Computed values

C3Sb4 (P321, No. 150) by r2SCAN+rVV10 → V/N 22.9 A^3/atom
Cu2NiWS6 (P2_1, No. 4) by r2SCAN+rVV10 → V/N 17.3 A^3/atom
Be2As2O7 (P-1, No. 2) by PBEsol → V/N 8.8 A^3/atom
Sr3CoFeO5 (Cm, No. 8) by r2SCAN+U → V/N 14.4 A^3/atom